First-principles data

Within PBE0-D3(BJ)//ωB97X-D3(BJ), the gas-phase dissociative electron attachment e⁻ + PCl2(hmds) → PCl(hmds)⁻ + Cl (hmds: bis(trimethylsilyl)amido) (remark: not checked against measurements) is found to have a thermochemical threshold at 0 K of 2.12 eV. the gas-phase dissociative ionization e⁻ + Ti(OtBu)4 → Ti(OtBu)3 + OtBu⁺ (rearranged) + 2 e⁻ was studied in PBE0-D3(BJ)//ωB97X-D3(BJ) (remark: not checked against measurements), where its thermochemical threshold at 0 K equals 9.98 eV. Within B2GP-PLYP-D3(BJ)//ωB97X-D3(BJ), the gas-phase dissociative electron attachment e⁻ + Si(GeH3)(NMe2)3 → Si(GeH3)(NMe2)2 + NMe2⁻ (remark: not checked against measurements) is found to have a thermochemical threshold at 0 K of 3.52 eV. Within CCSD(T)//ωB97X-D3(BJ), the gas-phase dissociative electron attachment e⁻ + ZnMePh → ZnMe⁻ + Ph (remark: not checked against measurements) is found to have a thermochemical threshold at 0 K of 2.91 eV. Within PBE0-D3(BJ)//ωB97X-D3(BJ), the gas-phase dissociative ionization e⁻ + LaEt2(NH2) → LaEt2 + NH2⁺ + 2 e⁻ (remark: not checked against measurements) is found to have a thermochemical threshold at 0 K of 15.03 eV. Within PBE0-D3(BJ)//ωB97X-D3(BJ), the gas-phase dissociative electron attachment e⁻ + Mg(EtCp)F → MgF + EtCp⁻ (remark: not checked against measurements) is found to have a thermochemical threshold at 0 K of 1.72 eV. the gas-phase ion-pair formation e⁻ + RhCp(vtms) → RhCp⁻ + SiMe3(vinyl)⁺ + e⁻ (vtms: vinyltrimethylsilane) was studied in B2GP-PLYP-D3(BJ)//ωB97X-D3(BJ) (remark: not checked against measurements), where its thermochemical threshold at 0 K equals 11.22 eV. Within PBE0-D3(BJ)//ωB97X-D3(BJ), the gas-phase ion-pair formation e⁻ + TeCl(SMe) → TeCl⁻ + SMe⁺ (rearranged) + e⁻ (remark: not checked against measurements) is found to have a thermochemical threshold at 0 K of 7.99 eV.